{"compound": "AgCrP2Se6", "system": "sheet, +3.6% uniaxial strain in its plane, at right angles to a shortest lattice vector", "method": "PBEsol", "largest spin moment on one atom [μB]": 2.684, "energy relative to the unstrained cell [meV/atom]": 6.064, "uniaxial stress, positive in tension [N/m]": 1.603}
{"compound": "In4Te2SeS", "space_group": "P3m1, trigonal", "system": "P3m1 order with 12% unlike pairs", "method": "PBE+D3", "remark": "doubtful: it includes the strain energy of another functional's geometry", "formation energy [eV per atom]": -0.4}
{"compound": "HfSSe", "space_group": "P3m1, trigonal", "method": "GW (G₀W₀@PBE)", "computed smallest direct gap [eV]": 2.392}
{"compound": "BN", "system": "sheet, +0.75% biaxial strain in its plane", "method": "PBEsol", "lowest optical phonon at the zone centre (negative if imaginary) [cm⁻¹]": 802.7}